Simulation summary

Compound  Symmetry  Case  Functional  Calculated band gap [eV]  measured
Ga2Nb3Ti  -  (010) film, slab thickness of about 13 Å, indexed in the ordered cell, Ga atoms nearest the surface replaced with Al  hybrid DFT (HSE06)  0.00  -
InZn2YMg  F222  -  DFT (PBEsol)  0.00  -
Y2Se3  C2/c  (010) surface, 18.0 Å film  WC  1.48  -
Ti2TaNi2Al5  P4/mbm  -  hybrid DFT (HSE06)  0.00  -
In3Se(10-10) slab  R-3m  5.7 Å thick  DFT-LDA  0.00  -
In2ScYN4  I-4m2  -  N12-SX  2.04  -
In2ScN3(0 1 0) slab  Immm  4.6 Å thick  r²SCAN+rVV10+SOC  0.92  -
MgRa2F6(1 0 0) slab  I4/mmm  6.1 Å thick  SOGGA  5.44  -
Pt5YMg4(1 0 1) slab  P4/mmm  9.8 Å thick  DFT (r2SCAN)  0.00  -
GaCr2C(11-20) slab  R-3m  8.5 Å thick  WC  0.00  bulk GaCr2C (Cr2AlC type, P63/mmc): band gap 0 eV (a metal, no gap)
Ag3AuPt2  P-3m1  -  DFT (PBEsol)  0.00  -
Ga3Nb4Ta(1 0 1) slab  I4/mcm  9.1 Å thick  DFT (r2SCAN)  0.00  -